Simulation summary

According to DFT-r2SCAN, a neutral N interstitial in Mg4La2PdAu [Amm2] (32-atom cell, from the pure elements) has a defect formation enthalpy ΔH_f of -1.69 eV.
At the MVS level, the (1 0 0) NbSiC2 surface [Pmn21] (4.8 Å film) shows a DOS within ~0.2 eV of E_F of 0.197 states/eV per atom.
According to DFT-HSE06, the (0 1 0) TiAu2Zn2 surface [Cmcm] (8.6 Å film) has a computed band gap of 0.00 eV.
At the rVV10+U level, Cs2UBr6 (cesium hexabromouranate(IV)) [Fm-3m] shows a net magnetization of 0.22 μB per atom.
At the DFT-r2SCAN level, the (1 1 0) ScZrIrAg surface [F-43m] (4.7 Å film) shows a mean NN distance of 2.654 Å, a height difference between the highest and lowest nuclei in the film of 2.494 Å and a minimum distance between any two atoms of 2.575 Å.
At the vdW-DF2 level, P substituting for S (site 6 of 7) in GeSb4S7 [P21/m] (1 in 28) (remark: doubtful) shows a total magnetization of the cell of 1.014 μB.
In the lab, CoGe2 (phase not stated) shows a band gap of 0 eV (metallic, no gap). At the HSEsol level, CoGe2 (cobalt digermanide) [I4/mcm] shows a computed band gap of 0.00 eV.
According to N12, aluminum incorporated on the copper sublattice (next to 4 Cu and 8 Rh) in Rh4Cu5 [I4/mmm] (1 in 15) has a DOS within ~0.4 eV of E_F of 1.069 states/eV per atom.
At the DFT-HSE06 level, In3Al2As5 [I-4m2] shows a computed width of the largest electronic gap close to E_F of 1.127 eV and a computed highest occupied to lowest unoccupied eigenvalue gap of 1.127 eV.
At the HISS+SOC level, the (100) surface of YGeS [P4/nmm] (11.2 Å film) shows a DOS within ~0.2 eV of E_F of 0.230 states/eV per atom.
At the PET-OMat-S (machine-learned potential) level, Ti4MnCo3 [P4/mmm] shows an average volume per atom of 13.2 Å³/atom.
According to DFT-PBEsol, the (0001) Pt2Ga2Al surface [P-3m1] (10.3 Å film) has an E_vac − E_F of 4.40 eV.
At the DFT-r2SCAN level, iridium incorporated on the platinum sublattice (4-fold site) in Ca2Pt3PdAl4 [P-4m2] (1 in 12) shows a lattice parameter a of 4.274 Å, a lattice parameter c of 10.20 Å, an average distance from the dopant site to its 4 nearest neighbors of 2.462 Å and a relative change in mean atomic volume of -0.418 %.
According to HSE06+D3(BJ), a neutral iodine vacancy in AuI (gold(I) iodide) [C2/m] (32-atom cell) has a computed width of the largest electronic gap close to E_F of 1.602 eV and a computed highest occupied to lowest unoccupied eigenvalue gap of 0.000 eV.
According to vdW-DF-cx, a slab model of the (110) surface of ZrAg4 (about 14 Å thick ({210} on the underlying cubic axes), with Cu for the outermost Ag) has an E_vac − E_F of 4.62 eV.
At the DFT-PBEsol level, tungsten incorporated on the scandium sublattice (3-fold site) in Sc3C2Sb [P63/mmc] (1 in 18) (remark: doubtful: the cells may differ in a second way, such as a distortion that only some of them made, so their differences needn't come from the stated change) shows a substitutional energy of -0.52 eV.
At the DFT-HSE06 level, the (11-20) Cs2Y2S3Te surface [P3m1] (10.3 Å film) shows a computed direct gap E_g,dir of 2.396 eV.
According to PBEsol+SOC, UWC2 [Pnma] has a DOS within ~0.4 eV of E_F of 0.960 states/eV per atom.
According to r2SCAN+rVV10, indium incorporated on the lead sublattice in scrutinyite (lead dioxide) (1 in 8) has a substitutional energy of -0.18 eV.
At the DFT-PBEsol level, Ta substituting for Nb in NbW6Mo [Cmmm] (1 in 4) shows a substitutional energy of -0.11 eV.
At the DFT (LDA) level, boron incorporated on the aluminum sublattice in Ga3AlN2P2 [Amm2] (1 in 4) (remark: doubtful: it includes the strain energy of another functional's geometry) shows a substitutional energy of 2.14 eV.
At the DFT-r2SCAN level, lithium incorporated on the iron sublattice in FeSi2 (iron disilicide) [P4/mmm] (1 in 8) shows a lattice parameter a of 2.678 Å, a lattice parameter c of 5.143 Å, an average distance from the dopant site to its 8 nearest neighbors of 2.367 Å and a relative change in mean atomic volume of 0.596 %.
At the HSE06+D3 level, a two-dimensional crystal of 16H polytype of cadmium iodide [P63mc] (2 layers) shows a conduction band minimum below the vacuum level of 3.59 eV.
At the HSEsol level, CdCo2F6 [P-31m] shows a max. atomic spin moment m_s of 2.733 μB.
According to HISS, the (1 1 0) CsCl-type CaPd surface [Pm-3m] (7.4 Å film) (remark: doubtful: it includes the strain energy of another functional's geometry) has a specific surface energy of 0.73 J m⁻².
At the DFT-r2SCAN level, Cd4SeTe3 [Cm] shows an average volume per atom of 33.6 Å³/atom.
At the DFT-PBEsol level, the (1 1 0) Ba4SrZn5 surface [P4/mmm] (5.6 Å film) shows a DOS within ~0.2 eV of E_F of 1.158 states/eV per atom.
At the DFT-HSE06 level, the (100) surface of CrGeO4 [I41md] (9.3 Å film) (remark: doubtful: it includes the strain energy of another functional's geometry) shows a specific surface energy of 0.87 J m⁻².
According to DFT-HSE06, a two-dimensional crystal of V2Pt3S3Se7 has a computed width of the largest electronic gap close to E_F of 0.914 eV, a computed highest occupied to lowest unoccupied eigenvalue gap of 0.914 eV and a max. atomic spin moment m_s of 1.252 μB.
At the DFT-HSE06 level, a neutral nickel vacancy (12-fold site) in Ni6BSi2 [P31m] (27-atom cell, from the pure elements) (remark: doubtful: it includes the strain energy of another functional's geometry) shows a defect formation enthalpy ΔH_f of 1.70 eV.
At the DFT-PBEsol level, the (0 1 0) In3BAs2Sb2 surface [Cm] (8.4 Å film) shows a VBM depth below vacuum of 4.74 eV.
At the DFT-r2SCAN level, Hf6Fe5Ni [Immm] shows a Θ_D (elastic) of 335.8 K.